Calculated properties

In3NPAs (P3m1) was studied in HSEsol, where its DOS near E_F (about ±0.2 eV) equals 0.081 states/eV per atom.
Within vdW-DF-cx, 2H-NbSe2 (P63/mmc) (+4.5% shear strain between [1-100] and [0001]) is found to have a DOS near E_F (about ±0.2 eV) of 0.987 states/eV per atom, an E_strained − E_unstrained of 0.756 meV per atom and a σ_shear of 0.282 GPa.
PbSeTe2Zn2 (P3m1) was studied in HSE06, where its DOS near E_F (about ±0.2 eV) equals 0.076 states/eV per atom.
CuGa2Pd2Y (P-3m1) was studied in r2SCAN-L, where its DOS near E_F (about ±0.2 eV) equals 0.447 states/eV per atom.
Within r2SCAN, Ge2NbTaZr2 (P-4m2) is found to have a DOS near E_F (about ±0.2 eV) of 0.363 states/eV per atom, a directionally averaged bare plasma frequency of 3.969 eV, a Drude ħω_p (ab-plane component) of 4.471 eV, an intraband plasma frequency ω_p (E ∥ c) of 2.697 eV, a ρ_0λ averaged over transport directions of 18.67 10⁻¹⁶ Ω m² and an ab-plane ρ × λ of 15.61 10⁻¹⁶ Ω m².
In3SbSe2 (Immm) (at 0.5 GPa) was studied in HSE06, where its DOS near E_F (about ±0.2 eV) equals 0.234 states/eV per atom.
AlTaZr (Imma) was studied in LDA, where its DOS near E_F (about ±0.2 eV) equals 0.832 states/eV per atom.
Cu3RuY4 (P4/mmm) was studied in rev-vdW-DF2, where its DOS near E_F (about ±0.2 eV) equals 0.670 states/eV per atom.
NbRu4TaTi2 (P4/mmm) was studied in HSEsol+SOC, where its DOS near E_F (about ±0.2 eV) equals 0.442 states/eV per atom.
Mg2Pt4Ag2B (I4/mmm) was studied in HSE06, where its DOS near E_F (about ±0.2 eV) equals 0.204 states/eV per atom.
Within LDA, AlNiRuTi (F-43m) is found to have a DOS near E_F (about ±0.2 eV) of 0.742 states/eV per atom and an average v_F of 3.280 10⁵ m/s.
Al2CNSc6 (Fm-3m) (uniaxial strain ∥ [111]: +2.4%, transverse dimensions constant) was studied in HSE06, where its DOS near E_F (about ±0.2 eV) equals 0.268 states/eV per atom.
Within r2SCAN, MoN4RuTi2 (P-6m2) is found to have a DOS near E_F (about ±0.2 eV) of 0.545 states/eV per atom.
Au2BaGa (R-3m) was studied in AM05, where its DOS near E_F (about ±0.2 eV) equals 0.464 states/eV per atom and its average v_F equals 6.940 10⁵ m/s.
N3YZr2 (P-3m1) was studied in r2SCAN+D3(BJ)-ATM, where its DOS near E_F (about ±0.2 eV) equals 0.259 states/eV per atom.
Zr3NiN (Cmcm) was studied in optB88-vdW, where its DOS near E_F (about ±0.2 eV) equals 0.541 states/eV per atom.
rocksalt BP was studied in PBEsol, where its DOS near E_F (about ±0.2 eV) equals 0.376 states/eV per atom and its average v_F equals 10.93 10⁵ m/s.
Within r2SCAN, C49 HfSi2 (Cmcm) (under biaxial strain of +1% in the (010) plane) is found to have a DOS near E_F (about ±0.2 eV) of 0.229 states/eV per atom, an E_strained − E_unstrained of 2.944 meV per atom and an average in-plane stress (tensile positive) of 2.951 GPa.
Within r2SCAN, MoSi2Zr3 (Cmmm) is found to have a DOS near E_F (about ±0.2 eV) of 0.665 states/eV per atom.
Within r2SCAN, Co5IrNb2 (Amm2) is found to have a DOS near E_F (about ±0.2 eV) of 0.785 states/eV per atom.
Within r2SCAN+D3(BJ), NiPtSe4 (C2/m) (with the lattice vectors of PtNiS4) is found to have a DOS near E_F (about ±0.2 eV) of 0.404 states/eV per atom.
Within PBEsol, MgSe2 (R-3m) (+3.6% biaxial (0001) strain at constant perpendicular cell length) is found to have a DOS near E_F (about ±0.2 eV) of 0.107 states/eV per atom, an E_strained − E_unstrained of 18.97 meV per atom and an average in-plane stress (tensile positive) of 3.188 GPa.
Within SCAN, Fe4GeSi3Y2 (Amm2) (+2.4% biaxial (001) strain at constant perpendicular cell length) is found to have a DOS near E_F (about ±0.2 eV) of 0.725 states/eV per atom.
AgCo3NbNi (R3m) (under biaxial strain of +1.5% in the (0001) plane) was studied in r2SCAN, where its DOS near E_F (about ±0.2 eV) equals 0.866 states/eV per atom, its spin polarisation near the Fermi level equals -36.28 %, its maximum spin magnetic moment on a single atom equals 1.688 μ_B, its E_strained − E_unstrained equals 7.153 meV per atom and its average in-plane stress (tensile positive) equals 5.702 GPa.
AlMo5RhRu (Pmm2) was studied in r2SCAN (remark: doubtful), where its DOS near E_F (about ±0.2 eV) equals 0.405 states/eV per atom.
Within HSE06, In3Se2S2 (C2/m) (-1.5% biaxial strain in the (001) plane) is found to have a DOS near E_F (about ±0.2 eV) of 0.175 states/eV per atom, an E_strained − E_unstrained of 3.524 meV per atom and an average in-plane stress (tensile positive) of -1.581 GPa.
Ga6PdY (P4/mmm) was studied in r2SCAN (remark: doubtful), where its DOS near E_F (about ±0.2 eV) equals 0.255 states/eV per atom.
Ag3AuNi2 (P4/mmm) was studied in rSCAN, where its DOS near E_F (about ±0.2 eV) equals 0.829 states/eV per atom, its spin polarisation near the Fermi level equals -59.03 % and its maximum spin magnetic moment on a single atom equals 0.355 μ_B.
Within TM, InMnSn (P4/nmm) is found to have a DOS near E_F (about ±0.2 eV) of 0.588 states/eV per atom and a maximum spin magnetic moment on a single atom of 3.464 μ_B.
AlCaRh2Si (I4mm) (pressure: 5 GPa) was studied in r2SCAN, where its DOS near E_F (about ±0.2 eV) equals 0.403 states/eV per atom.
Within AM05, FeGa5Hf (P4/mmm) (-2.4% axial strain in the [100] direction) is found to have a DOS near E_F (about ±0.2 eV) of 0.355 states/eV per atom.
Within PBEsol, Sc2SbBi (P63/mmc) (+1.5% biaxial strain in the (0001) plane, other dimensions held) is found to have a DOS near E_F (about ±0.2 eV) of 0.237 states/eV per atom, an E_strained − E_unstrained of 5.190 meV per atom and an average in-plane stress (tensile positive) of 2.086 GPa.